Calculated properties

wurtzite AlN in P63mc, Li on Al's site, charge 0, spin 1, about Cs symmetry, nucleus: Al with 4 N at 1.87 to 1.91 Å, 1.89 Å from the atom with the most spin, mean of 2 alike / r²SCAN on HSE06 geometries (remark: the isotropic part lacks core polarization) / a_iso(²⁷Al): -12.4 MHz / ²⁷Al anisotropic hyperfine constant b (A∥ = a + 2b): 0.40 MHz
MeOH adsorbed on GaN(0001), with three Cl for every four top Ga atoms, coverage 0.95 per nm², reacted: its O on 1 Ga, Cl came loose from the slab, and in the surface 6 Ga-Cl bonds opened and 2 Ga-Cl bonds formed / HSE06-D3//r²SCAN+rVV10 (remark: not checked against measurements; the slab has an unscreened polarization field; other products may be lower) / reactive chemisorption energy, gas-phase reference (negative = exothermic): -0.75 eV